DFT results

ordered Hf₀.₇₅Zr₀.₂₅ [Pmm2]
functional: MACE-MPA-0 (machine-learned potential)
formation energy: 0.0 eV per atom

PdNiGeSi [Pmc21], -1.2% uniaxial strain along [100]
functional: LDA
volume: 14 Å³ per atom